First-principles data

At the r2SCAN level, a neutral N vacancy in beta-Si3N4 in P63/m (site 6h at 0.33 0.3 0.25, N-rich) shows a formation energy before relaxation of 6.37 eV and a ΔM_tot of 1 Bohr magnetons.